Q: What does WC give for triclinic InGa₅Sb₄As₂ (P1) (remark: doubtful: it includes the strain energy of another functional's geometry)?
A: The E_form is -0.2 eV atom⁻¹.